DFT results

Formula & Space group & System & Method & Work function Φ [eV] \\
\hline
Ru3NiAl6 & Amm2 & (010) surface, 6.5 Å film & HSE06 & 4.7 \\
YZrB4 (11-20) & No. 191 & 6.4 Å thick & HSEsol & 3.5 \\
Pd2Te & - & (001) film, about 12 Å thick, with Pt for the outermost Pd & SCAN+rVV10 & 5.1 \\
Ti5Mo3 & P4/mmm & (110) surface, 4.5 Å film & PBEsol & 4.6 \\
Sc2Cu2Bi & P4/mbm & (101) surface, 8.4 Å film & r2SCAN+SOC & 3.3 \\
NbW (111) & No. 227 & 14.8 Å thick & HSE06 & 3.6 \\
Hf2Rh2In (100) & No. 127 & 3.8 Å thick & N12 & 3.9 \\
Zr4TiZn (110) & No. 123 & 8.7 Å thick & LDA & 3.4 \\